Formula & Space group & Case & observed & Theory & Remark & Result \\
\hline
PtSnSSe$_3$ & P3m1 & - & - & LDA & - & density of states within about 0.4 eV of the Fermi level 0.191 states/eV per atom \\
Pt-Ni-Cu-Al compound PtNi$_2$CuAl$_6$ & P3m1 & Cd$_\text{Al}$ (next to 6 Ni), 1/18 substitution & - & LDA & - & density of states within about 0.4 eV of the Fermi level 0.257 states/eV per atom \\
Ni7Si4 & P-6m2 & Ga substituting for Si (11-fold site), 8.33% Ga & - & PBEsol & doubtful: the average over energy may be far from the value at the Fermi level itself, and can even change the other way & density of states within about 0.4 eV of the Fermi level 0.494 states/eV per atom \\
Ti$_2$CN & C2/m & - & - & vdW-DF2 & - & density of states within about 0.4 eV of the Fermi level 0.322 states/eV per atom \\
tantalum niobium carbide TaNbC$_2$ & P$\bar{6}$m2 & O$_\text{C}$ (next to 3 Nb and 2 Ta), 1/16 substitution & - & PBE & - & density of states within about 0.4 eV of the Fermi level 0.431 states/eV per atom \\
B1 ZrN & - & O$_\text{N}$, 1/16 substitution & - & r2SCAN & - & density of states within about 0.4 eV of the Fermi level 0.311 states/eV per atom \\
rock-salt HfC & Fm-3m & - & - & PBEsol & doubtful & density of states within about 0.4 eV of the Fermi level 0.142 states/eV per atom \\
TaWSe4 & - & sheet & - & r2SCAN & - & density of states within about 0.4 eV of the Fermi level 0.418 states/eV per atom \\
HfNbN2 & P-3m1 & - & - & revTPSS & - & density of states within about 0.4 eV of the Fermi level 0.261 states/eV per atom \\
Ru-Ni-Al compound Ru$_2$NiAl$_3$ & Cmmm & Au$_\text{Ru}$, doped with 12.5% gold and biaxially strained by +0.75% in the (001) plane & - & PBEsol & - & density of states within about 0.4 eV of the Fermi level 0.255 states/eV per atom \\
niobium molybdenum arsenide NbMoAs$_4$ & P1 & - & - & LAK & - & density of states within about 0.4 eV of the Fermi level 0.388 states/eV per atom \\
RuIn2 & Fddd & - & - & PBEsol & - & density of states within about 0.4 eV of the Fermi level 0.214 states/eV per atom \\
lanthanum zinc tin germanide La$_2$Zn$_6$SnGe$_2$ & Amm2 & - & - & LDA & - & density of states within about 0.4 eV of the Fermi level 0.220 states/eV per atom \\
Pd$_6$Ge$_2$Si & P$\bar{6}$ & Ga$_\text{Ge}$ (3-fold site), 25% Ga-doped & - & PBE+rVV10L & - & density of states within about 0.4 eV of the Fermi level 0.278 states/eV per atom \\
Fe-Co-Ni compound Fe$_3$CoNi$_8$ & Pmmm & - & - & LAK & - & density of states within about 0.4 eV of the Fermi level 0.428 states/eV per atom; spin polarisation near the Fermi level -40.67 %; largest spin moment on one atom 3.208 μB \\
hafnium tantalum carbide HfTaC$_2$ & P4/mmm & - & - & BLYP & - & density of states within about 0.4 eV of the Fermi level 0.279 states/eV per atom \\
L12 Pd$_3$Co & - & - & Pd3Co (phase not stated): ordered moment 1.92 μB (for Co, neutron diffraction) & PBE & - & density of states within about 0.4 eV of the Fermi level 1.475 states/eV per atom; spin polarisation near the Fermi level -63.19 %; largest spin moment on one atom 2.170 μB; Drude plasma energy (mean over directions) 5.997 eV; resistivity times mean free path, ρλ (mean over directions) 6.683 10⁻¹⁶ Ω m²; energy of mixing from Pd and Co in the Fm-3m structure 41.61 meV/atom \\
La-Ag-Al compound LaAgAl$_3$ & I4mm & Sn$_\text{Al}$ (5-fold site), 1/27 substitution & - & PBE & - & density of states within about 0.4 eV of the Fermi level 0.317 states/eV per atom \\
strontium tin phosphide SrSnP & P4/nmm & - & - & optB88-vdW & - & density of states within about 0.4 eV of the Fermi level 0.275 states/eV per atom \\
Ni-Ti compound NiTi & P2$_1$/m & (010) biaxial strain, ε$_∥$ = -1.5% & - & PBEsol & - & density of states within about 0.4 eV of the Fermi level 0.958 states/eV per atom \\
Ti-Ga compound Ti$_5$Ga$_4$ & P6$_3$/mcm & neutral V$_\text{Ti}$ (14-fold site), calculated in a cell of 36 atoms & - & r2SCAN & - & density of states within about 0.4 eV of the Fermi level 0.947 states/eV per atom \\
NbW6 & Fmmm & - & - & AM05 & - & density of states within about 0.4 eV of the Fermi level 0.422 states/eV per atom \\
titanium carbide Ti$_8$C$_5$ & R$\bar{3}$m & Se$_\text{C}$ (site 3 of 3), 1/10 substitution & - & r2SCAN & - & density of states within about 0.4 eV of the Fermi level 0.460 states/eV per atom \\
B$_4$N$_3$As & Pmm2 & - & - & PBE+D3(BJ) & - & density of states within about 0.4 eV of the Fermi level 0.030 states/eV per atom \\